First-principles data

Task: estimate the DFT-HSE06 result for interstitial H in zinc-blende GaP (F-43m) (in the lowest form on its migration path) (remark: not checked against measurements).
Answer: ΔV_rel (q = -1, EF = EV) 2.3 Å³ and ΔV_rel (q = -1, EF = EC) 5.4 Å³

Task: estimate the PW6B95-D3(BJ)//ωB97X-D3(BJ) result for the gas-phase reaction MoOCl4 + Si(OOH)(OSiH3)3 → Mo(OOSi(OSiH3)3)(OH)Cl4 (second reactant: a molecular model of a hydroperoxide; surface modeled: silica) (remark: not checked against measurements).
Answer: heat of reaction ΔH at 298 K 14.2 kJ/mol

Task: estimate the r2SCAN-D4//ωB97X-D3(BJ) result for gaseous MnCl(CO)3 (name: tricarbonylchloromanganese) (remark: not checked against measurements; the double hybrid and the other functionals disagree).
Answer: vertical ionisation energy (VIE) 9.39 eV and vertical detachment energy of the anion 2.52 eV

Task: estimate the r2SCAN+rVV10 result for Pca21-phase HfO2 doped with 6.25% Y and 6.25% Sc (cation-site basis) and containing 3.12% compensating O vacancies (O-site basis) (stress-free, one quasi-random Hf28Y2Sc2O62 cell).
Answer: crystal density 9.698 g/cm^3 and effective polar vibrational mode frequency 303 cm⁻¹

Task: estimate the LAK on r2SCAN geometries result for a Zn atom (bonded to 4 O; to 5 O without the defect; 2.42 Å from the defect) at an O vacancy holding one H (charge -1; as H on metal; the missing O was bonded to 1 In and 3 Zn; nearest metals Zn at 2.0 Å, Zn at 2.1 Å, Zn at 2.4 Å, In at 2.5 Å and Zn at 3.1 Å) in amorphous In-Zn oxide (In:Zn = 1:3) (remark: such values missed their lab check; a learned potential made the glass; it may ionize in a larger cell; metals trap two of the electrons, and in HSE06 such forms are almost never as stable as charge +1; includes a lasting rearrangement of the glass; the sign means little, as η is near 1).
Answer: ⁶⁷Zn quadrupolar coupling constant C_Q 24.8 MHz

Q: What does PBE0-D3(BJ)/SMD//B3LYP-D4 give for the aqueous oxidation of the Si-H bond of Si(GeH3)(SiH3)2-H (a cluster model of SiGe) by H2O2 (3 further explicit waters, etchant at 1 mol/L, one-step oxidation) (remark: this method missed its lab check; B3LYP-D4 and ωB97M-V disagree, so the saddle may be misplaced)?
A: The largest free energy barrier at 25 °C measured from the reactants or any preceding minimum is 141.1 kJ/mol and the log10 of the Eyring rate constant per bond (s⁻¹) at 25 °C and 1 M etchant is -11.9.

Task: estimate the transition-state theory on rev-vdW-DF2//r2SCAN+rVV10 result for the reaction acetone → C3H6O* (in which its C bonds to the surface's N) on clean TiN(100) (1.16 nm² cell, gas at 10 Pa) (remark: this method missed its lab check on sticking probabilities; with estimated vibrations).
Answer: common logarithm of the forward reaction rate coefficient (per second, from the adsorbed state) at 250 °C 9.2

Q: What does PBE0-D3(BJ)//ωB97X-D3(BJ) give for gaseous LiCl (name: lithium chloride) (remark: this method's mean absolute error is over its lab check's limit)?
A: The EA_adiab is 0.69 eV.